Computed values

Compound	Symmetry	Case	Functional	Remark	Total energy minus that of the R-3m configuration in which 25% of pairs are unlike [meV/atom]
ordered Sc0.5Al0.5N	#166	R-3m-ordered, unlike-pair fraction 38%	rev-vdW-DF2	doubtful: it includes the strain energy of another functional's geometry	-1.395
ordered Mg0.5Zn0.5O	#166	R-3m-ordered, unlike-pair fraction 12%	PBE+D3(BJ)	doubtful: it includes the strain energy of another functional's geometry	0.489
ZnCaO2	#160	R3m-ordered, unlike-pair fraction 38%	r²SCAN	-	-4.948